r2SCAN with HSE06 band edges run on β-N4Si3, niobium-on-silicon substitution (Nb_{Si}), under the most favourable growth conditions for the dopant, Δμ_Nb = -1.63 eV and Δμ_Si = -1.6 eV relative to the elemental phases (remark: an unsure finite-size correction; not checked against measurements) finished: formation energy at the VBM for charge state -3 = 17.17 eV
r2SCAN+rVV10 run on B3-type Zn0.67Mg0.33O:La with cation-site occupancies of 12.5% La and 6.25% compensating vacancies, cell and ions relaxed to zero stress, single Zn23Mg16La6O48 SQS cell finished: V per cation = 24.59 Å^3
rev-vdW-DF2 run on Hf(cyclo[CCHCHCHCH])Cp(NH) adsorbed on Hf/N-terminated HfN(100) (remark: this method missed its lab check) finished: formation energy taking Hf(s), CH4(g), NH3(g) and H2(g) as the reference states = 6.75 eV
rev-vdW-DF2 run on reaction Zr(CH3)2Cp2* → Zr(CH2)(CH3)Cp2* + H* on Si-terminated ZrSi2(021) (axes c < a < b) (remark: this method missed its lab check) finished: energy barrier for the surface reaction from the adsorbed initial state = 0.59 eV, TS energy vs. gas-phase reactant = -0.64 eV
DD-r2SCAN run on 4H-SiC [P63mc], Mg on Si's site next to interstitial H, in its lowest form at each charge (remark: not checked against measurements) finished: transition level ε(0/+1) measured from the VBM = 0.37 eV, pressure coefficient of the (+1/0) charge transition level with respect to the valence band edge = 5 meV/GPa, shift per unit pressure of the (+1/0) trap depth measured from the conduction band edge, EC − ET = -2 meV/GPa
RPBE on rescaled r2SCAN geometries run on cubic Rh [Fm-3m, No. 225], (111) cleavage through a layer of substitutional Sc on Rh sites, Γ_Sc = 4.0 nm⁻² (1 per 4 primitive 2D cells), cell charge q = 0, cleaved between atomic planes spaced by 2.19 Å (remark: the same calculation in r2SCAN missed its lab check; may be of another magnetic state) finished: segregation energy per Sc atom from the bulk to the relaxed fracture surface (negative for an embrittler) = -0.17 eV, change in relaxed work of separation ΔW_sep/W_sep,0 relative to the pure crystal = -2.9 %
harmonic transition-state theory on rev-vdW-DF2 run on N-precovered Ir(111) (5.8 × 10¹⁴ N cm⁻²): H2* → 2 H*, surface cell area 1.03 nm² (remark: this method missed its lab check on clean surfaces' barriers; a stray imaginary mode, so a lower structure may lie near; the saddle is mainly another motion than the bond's breaking) finished: log10(k1/s⁻¹), forward step, T = 200 °C = 11.2, log10(k1/s⁻¹), forward step, T = 300 °C = 11.3, log10(k1/s⁻¹), forward step, T = 400 °C = 11.3
r2SCAN meta-GGA run on CuAu-I ordered In0.5Ga0.5As [P-4m2, No. 115], antisite indium on the arsenic sublattice (In_{As}), atomically ordered alloy, global-minimum geometry for each charge state q (remark: the spin is unsure; not checked against measurements) finished: relaxation volume for q = +2, EF at the VBM = 19.3 Å^3, relaxation volume ΔV_rel of the +2 charge state, Fermi energy at the conduction band edge = 50.0 Å^3, dΔE_f/dε for (001) in-plane biaxial strain (positive in tension), q = +2, εF = 0 at the VBM = -164 meV/%, strain coefficient of the formation energy (tension positive) for uniaxial loading along [100] of the tetragonal cell with free lateral relaxation, most negative or least positive over orientations, charge +2, Fermi level at EV = -153 meV/%, strain coefficient of the formation energy (tension positive) for uniaxial loading along [100] of the tetragonal cell with free lateral relaxation, most positive over orientations, charge +2, Fermi level at EV = -8 meV/%
r2SCAN+rVV10//rev-vdW-DF2 run on solid Pt(cod)(Me)Br, molecular P212121 phase with a 4-formula-unit primitive cell (remark: the same calculation in rev-vdW-DF2 missed its lab check on differences between like compounds; melting and decomposition are ignored) finished: log10 VP (Pa, 25 °C) = -4.6, log10 VP (Pa, 125 °C) = 0.3, log10 VP (Pa, 175 °C) = 2.0, log10 VP (Pa, 225 °C) = 3.3, T_subl at p_sat = 1 Torr = 453 K
r2SCAN+rVV10//rev-vdW-DF2 run on RuO2* dissociation to RuO* + O* on the RuAl(110) surface exposing both Al and Ru (remark: this method puts whole depositions too far uphill; the slab's lower magnetic state isn't used) finished: reaction energy for separately adsorbed reactants and products = -0.18 eV
HSE06 hybrid DFT run on cubic ordered Ga0.875Al0.125As [F-43m, No. 216], tantalum-on-gallium substitution (Ta_{Ga}), ordered-alloy cell, site 4a, As coordination number 4, mean interatomic distance to these As atoms 2.46 Å (remark: a charge may not be stable) finished: highest stable charge q = 2 e
r2SCAN meta-GGA run on monoclinic HfO2, nitrogen-nitrogen pair (N_{O}–N_{O}), first O site 3-coordinate by Hf, mean 2.08 Å, second O site 3-coordinate by Hf, mean 2.08 Å, spin-only moments 1 μB (charge +3) and 2 μB (charge +2), charge +2 in a higher-lying local minimum (remark: it has rearranged away from the named sites; the host also self-traps holes; such barriers missed their lab check, and real ones can be far lower) finished: activation barrier for capture of a hole at charge +2, Marcus model = 0.01 eV
rev-vdW-DF2 run on trigonal HfS2 [P-3m1, No. 164], 1T, (0001)[1-100] shear, other stresses relaxed (remark: not checked against measurements; the indices depend on the axes' setting, which may be turned 180° about c from the usual one) finished: engineering shear strain at peak shear stress = 8.8 %
r2SCAN+rVV10 run on Si(OEt)4 adsorbed on fluorinated bixbyite Y2O3(111), with 3.1 bridging F per nm², non-dissociative adsorption, θ = 0.52 nm⁻² finished: surface deformation energy = 0.80 eV, adsorbate strain energy (distortion/interaction analysis) = 3.80 eV, interaction term of the adsorption energy, with adsorbate and surface in their deformed geometries = -7.21 eV, nonlocal vdW term of the adsorption energy = -0.85 eV
HSE06 hybrid DFT run on rhombohedral Bi2Te3, silicon interstitial (Si_{i}) (remark: a lower state may be missing; spin-orbit coupling matters here, and is left out; this method missed its lab check) finished: transition level ε(+2/+4) measured from the VBM = 0.34 eV, transition level ε(+2/+4) measured down from the CBM = 0.52 eV
HSE06 on r2SCAN+rVV10 geometries run on polar orthorhombic HfO2 (space group Pca2_1) with 3.12% of the cations replaced by Si and 3.12% by Ce, zero pressure, single Hf30SiCeO64 SQS realization, uniform (no nucleation or domain walls) switching via Pbcm with through-plane O displacement past the cations (remark: not checked against measurements) finished: ferroelectric switching barrier = 200.6 meV per formula unit